First-principles data

According to r²SCAN on HSE06 geometries, Au on Si's site next to interstitial H in diamond cubic Si (Fd-3m) (charge +1, spin 1/2, about C1 symmetry, nucleus: Si with 4 Si at 2.35 to 2.36 Å, 3.8 Å from the atom with the most spin) (remark: the isotropic part lacks core polarization) has a ²⁹Si a_iso of -20.5 MHz and a ²⁹Si anisotropic hyperfine parameter b (with A∥ = a + 2b) of -4.62 MHz. According to PBEsol on HSE06 geometries, a vacancy of C next to a vacancy of Si in 4H-SiC (P63mc) (4H polytype, charge -1, spin 1/2, on the quasi-cubic site of C and the quasi-cubic site of Si, about Cs symmetry, nucleus: Si with 4 C at 1.84 to 1.90 Å, 1.84 Å from the atom with the most spin) (remark: a mean over unlike nuclei or directions; the isotropic part lacks core polarization) has a ²⁹Si a_iso of 18.8 MHz and a ²⁹Si anisotropic hyperfine parameter b (with A∥ = a + 2b) of 0.50 MHz.